First-principles data

Calculations on zirconium nickel silicide (Zr₂Ni₃Si₄) (Cmce) (r²SCAN meta-GGA geometry, axes labelled b, c, a from longest to shortest) with r²SCAN+SOC + Boltzmann transport with a constant relaxation time (remark: the same calculation in r2SCAN missed its lab check on Hall coefficients for a constant mean free path; a component's sign depends on the scattering that is assumed; so anisotropic that a polycrystal's value can lie far from the mean) yield a low-field ordinary Hall constant at 295 K for a field applied along the a direction (positive if hole-like) of 15.4 ×10⁻¹⁰ m³/C, a 295 K ordinary Hall coeff. (low field, B along b, − for electrons, + for holes) of 3.26 ×10⁻¹⁰ m³/C, an ordinary part of the weak-field Hall coefficient at 295 K for H//c (RH < 0 if electron-like) of 0.999 ×10⁻¹⁰ m³/C and an ordinary Hall effect (OHE) coefficient averaged over orientations at 295 K (weak field, negative for electrons) of 6.56 ×10⁻¹⁰ m³/C.
With PBE0-D3(BJ)//ωB97X-D3(BJ), we obtain for the reactant complex of the gas-phase protolysis Ir(MeCp)(chd) + HCl → Ir(chd)Cl + MeCpH (singlet; MeCpH: 1-methylcyclopentadiene, chd: 1,3-cyclohexadiene) (remark: not checked against measurements) a ΔH(298 K) relative to separated reactants of -28.7 kJ mol⁻¹.
With ωB97M-V//ωB97X-D3(BJ), we obtain for the gas-phase dissociation MoCpBr⁻ → MoCp⁻ + Br (remark: not checked against measurements) a D(0 K) of 4.67 eV.
With harmonic transition-state theory on r²SCAN+rVV10//rev-vdW-DF2, we obtain for HCO* → CH* + O* on the Si-terminated NbSi₂(10-12) surface (remark: the same calculation in rev-vdW-DF2 missed its lab check on barriers) a log10 k_fwd (s⁻¹) at 200 °C of 9.8, a log10 k_fwd (s⁻¹) at 300 °C of 10.4 and a log10 k_fwd (s⁻¹) at 400 °C of 10.8.
Calculations on the reaction GeH4 → GeH3* + H* on Si₀.₅Ge₀.₅(100)-(2×1) with the dangling bond of each dimer atom saturated by one Cl (simulation cell cross-section 1.22 nm²) with rev-vdW-DF2//r²SCAN+rVV10 (remark: r2SCAN+rVV10 missed its lab check on barriers; one random arrangement of the alloy) yield a ΔE‡ (from the adsorbed state) of 1.64 eV and an ETS − E(separated reactants) of 1.51 eV.
Calculations on gaseous HfEt⁺ (singlet, rearranged, cation of: ethylhafnium) with ωB97X-D3(BJ) yield a shortest hafnium–carbon distance of 2.088 angstrom.
With RPBE ΔSCF on r²SCAN+rVV10 geometries, we obtain for a surface Mo atom (bonded to H and 10 Mo, and to C and Al of the adsorbate; 0.1 Å above the adsorbate-free surface's top heavy atom) beside the adsorbed product of the step AlMe2* → AlMe* + Me* (earlier: AlMe3 monomer dissociates at its bond to Me) on bare Mo(110) slab (at a coverage of 0.89/nm²) (remark: its lab check passed, but had no case like this; the product may have lower forms) a Mo 3d5/2 core-electron binding energy (CEBE) from EF on a scale anchored to one measured line of 227.72 eV and an EB(Mo 3d5/2) − EB(substrate Mo 3d5/2) of -0.18 eV.
Calculations on an isolated pair of neutral As and Rb atoms (lowest electronic state found, relative to the separate atoms) with scalar-relativistic LDA (remark: not checked against measurements) yield a pair potential V(r) at r = 2.2 Å of 0.600 eV, a pair potential V(r) at r = 2.4 Å of -0.339 eV, a pair potential V(r) at r = 2.6 Å of -0.974 eV and a pair potential V(r) at r = 2.8 Å of -1.344 eV.
With RPBE at r²SCAN's lattice, we obtain for O on N's site next to P on Si's site in β-Si3N4 (P63/m) (charge 0, Cs symmetry) an interatomic distance d_O–Si from the defect O, averaged over 2 adjacent Si atoms of 1.648 angstrom.
Calculations on the ligand transfer O* + Hhfac → O-H* + hfac*, which hands hfac to a top Al atom (originally bonded to 3 O) on bare (0001) surface of α-Al₂O₃ (1.37 nm^2 surface supercell) with ωB97M-V//r²SCAN+rVV10 (remark: not checked against measurements) yield a reaction energy from the separated reactants to the product of -2.25 eV and a reaction energy (from the separated reactants to the product, in the surface's lowest form found) of -3.04 eV.
Calculations on an O atom (bonded to 1 In, 1 Ga and 2 Zn; 3.12 Å from the defect) at interstitial H (charge -1; as a hydroxyl; nearest metals Ga at 2.5 Å, Ga at 2.6 Å, Zn at 2.7 Å, Zn at 2.7 Å and Zn at 3.0 Å) in amorphous In-Ga-Zn oxide (In:Ga:Zn = 2:1:2) with r2SCAN (remark: such values missed their lab check; a learned potential made the glass; it may ionize in a larger cell; metals trap two of the electrons, and in HSE06 such forms are almost never as stable as charge +1; includes a lasting rearrangement of the glass) yield a C_Q(¹⁷O) of 1.56 MHz and an EFG tensor asymmetry of 0.87.
With r²SCAN+rVV10, we obtain for the removal of one surface atom as SiF(g) on Si(100)-(2×1), with one Cl on each dimer atom, after replacing 6.8 Cl per nm² by F (1.18 nm² cell) (remark: not checked against measurements; an upper bound) a minimum removal energy over the sites sampled, any ligands coming from the surface of 6.08 eV.
Calculations on the Σ13 [001](320) symmetrical tilt grain boundary in fcc copper with LAK + Landauer transport (remark: the same calculation in r2SCAN missed its lab check) yield a Sharvin-corrected specific resistance of 0.121 fΩ m², a mean probability of electron backscattering at the interface of 12.3 % and an areal Landauer conductance of 1.019 ×10¹⁵ S/m².
Calculations on gaseous TiBr2 (name: titanium dibromide) with PBE0-D3(BJ)//ωB97X-D3(BJ) (remark: not checked against measurements) yield an adiabatic ionization potential of 7.97 eV and a vertical electron affinity of 1.15 eV.
With CCSD(T)//PBE0-D3(BJ), we obtain for the gas-phase reaction YCp2(SH) → YCp2 + SH (remark: not checked against measurements; the program warned about an electronic state) a DH_298 (bond dissociation enthalpy) of 416.4 kJ mol⁻¹.
Calculations on the polar Pca2₁ phase of HfO₂ with 6.25 cat.% Er and compensating vacancies on 1.56% of O sites ((111) thin film under -2% epitaxial strain, equal biaxial, one Hf₃₀Er₂O₆₃ SQS supercell, single-domain, Cartesian 1 along the longest lattice vector of the polar cell, 3 along +P with fluorite as the zero of polarization) with LDA (remark: not checked against measurements) yield a stiffness matrix element C44 of 91 GPa, a stiffness matrix element C55 of 96 GPa and a stiffness matrix element C66 of 135 GPa.
With ωB97M-V//PBE0-D3(BJ), we obtain for the gas-phase reaction GeMe3(OSiMe3) → GeMe3 + OSiMe3 (remark: not checked against measurements) a DH_298 (bond dissociation enthalpy) of 462.7 kJ mol⁻¹, a ΔrG (298 K, 1 bar) of 408 kJ mol⁻¹, a ΔrG (500 K, 1 bar) of 369 kJ mol⁻¹ and a ΔrG (700 K, 1 bar) of 330 kJ mol⁻¹.
Calculations on TaCl₅ on dehydrated amorphous SiO₂ with strained, exposed Si and 1.4 free OH/nm² (molecularly adsorbed at 0.69 per nm²) with RPBE-D3//r²SCAN+rVV10 (remark: the same calculation in r2SCAN+rVV10 missed its lab check; one small patch, and a learned potential made the glass; the surface is metastable, as it has a lower form; at best metastable, as a reacted form is lower in r2SCAN+rVV10; a bond of the surface opens) yield an adsorption energy, defined as E(adsorbate/surface) − E(surface) − E(free adsorbate) of -0.78 eV.
Calculations on N solute at the Ru(0001)∥BLG coincidence-lattice interface (1 solute atom/0.82 nm², supercell matching 13:16 surface cells, rotation θ = 13.9°, ε(graphene) = -1%, -1%) with RPBE+D4 (remark: the same calculation in r2SCAN missed its lab check; an idealized interface, with no sites tried inside the graphene) yield a Δ(2γ_int) per solute atom in the Rice-Wang model, solute on the Ru fracture surface (negative = embrittling) of -0.96 eV.
With PBEsol, we obtain for a Wᵢ center in 4H-silicon carbide (most stable configuration on the diffusion path) (remark: a rival form or path lies close; not checked against measurements) an Ω_rel at q = 0 of 14.6 Å3.
Calculations on the reaction O-H* + MoO2Cl2 → O-MoO2Cl* + HCl at a full inhibitor layer of bis(dimethylamino)dimethylsilane (bound by SiMe2(NMe2)2 + 2 H* → SiC4H13N* + C2H7N; 2.0 per nm²), less one molecule per cell, on amorphous WO3 with 4.1 OH per nm² (a model of tungsten's native oxide) (1.46 nm² cell) with HSE06-D3(BJ)//r²SCAN+rVV10 (remark: not checked against measurements; from a constrained structure, not a true saddle; one patch of a glass that a learned potential made) yield an ETS − E(separated reactants) of -1.00 eV, a ΔE‡ (from the adsorbed state) of 0.45 eV and a ΔETS, inhibited minus uninhibited surface, each at its best site of -0.68 eV.
Calculations on the elementary step CH₃OH* → CH₃* + OH* on CoSi(100) with mixed Co/Si termination with RPBE//rev-vdW-DF2 (remark: not checked against measurements) yield a ΔrE for separately adsorbed species of -0.97 eV.
Calculations on a La_W center in 2H-tungsten diselenide with G0W0 from r²SCAN + r²SCAN+rVV10 relaxation energies (remark: not converged with the cell's size; less sure for a partly filled d or f shell; a charge may not be stable; not checked against measurements) yield an E(2-/3-) - E_VBM of 1.36 eV.
Calculations on the gas-phase reaction Mo(CO)5 + B(OH)(OSiH3)2 → MoH(OB(OSiH3)2)(CO)5 (second reactant: a molecular model of boron's hydroxyl; surface modeled: silica) with PBE0-D3(BJ)//ωB97X-D3(BJ) (remark: not checked against measurements) yield an enthalpy of activation at 298 K (singlet pathway, from separated reactants) of 85.2 kJ mol⁻¹.